Simulation summary

* lithium protactinium oxide (Li7PaO6) (No. 1): r2SCAN splitting of the top two valence bands 0.25 eV
* strontium calcium magnesium oxide (SrCaMg30O32) (No. 123): r2SCAN splitting of the top two valence bands 0.00 eV
* NaIO3 (P63): r2SCAN splitting of the top two valence bands 0.03 eV
* erbium gold fluoride (Er2Au5F21) (No. 2): r2SCAN splitting of the top two valence bands 0.00 eV
* RbTlSe3 (Cmc21): r²SCAN+rVV10 splitting of the top two valence bands 0.37 eV
* C7H6FNO (No. 14): r²SCAN+rVV10 splitting of the top two valence bands 0.00 eV
* BaLaAsO (Pmc21): r²SCAN+rVV10 splitting of the top two valence bands 0.29 eV
* KAlGeO4 (No. 173): r2SCAN splitting of the top two valence bands 0.00 eV